First-principles data

bare NiSi(010) slab cut from the Pnma cell with b as its shortest edge, reaction Ru(EtCp)2 → Ru(EtCp)* + EtCp* (Ru(EtCp)2 = bis(ethylcyclopentadienyl)ruthenium) at a full inhibitor layer of aniline (bound by aniline → C6H6N* + H*; 2.7 per nm²), less one molecule per cell,, 1.13 nm² cell
functional: optB88-vdW//r2SCAN+rVV10
remark: not checked against measurements; from a constrained structure, not a true saddle; the slab has a lower form
transition-state energy referenced to the reactants at infinite separation: -0.01 eV
ΔETS, inhibited minus uninhibited surface, each at its best site: 1.61 eV